Task: estimate the LAK on r2SCAN geometries result for an In atom (bonded to 6 O; 3.99 Å from the defect) at an O vacancy holding two H (charge 0; as two H on metals; the missing O was bonded to 3 In and 1 Zn; nearest metals In at 1.8 Å, Zn at 2.0 Å, In at 2.2 Å, In at 2.6 Å and Ga at 3.5 Å) in amorphous InGaZnO4 (remark: such values missed their lab check, which had only other elements; a learned potential made the glass; includes a lasting rearrangement of the glass).
Answer: ¹¹⁵In NMR quadrupolar coupling parameter C_Q -289 MHz